Simulation summary

We ran HSE06 on r2SCAN geometries on an O atom (neighbours Zn at 1.96 Å (which has 4 O), In at 2.04 Å (4 O), In at 2.13 Å (6 O), Zn at 2.15 Å (3 O); 2.62 Å from the defect) at an O vacancy (charge 0; the missing O was bonded to 1 In, 1 Ga and 2 Zn; nearest metals Zn at 1.7 Å, Ga at 1.8 Å, Zn at 2.3 Å, In at 2.4 Å and Zn at 2.9 Å) in a-InGaZnO₄ (cooling rate 3 K/ps) (remark: such values missed their lab check; a learned potential made the glass) and found that its oxygen-17 quadrupolar coupling C_Q is -3.68 MHz and its electric field gradient asymmetry parameter is 0.76.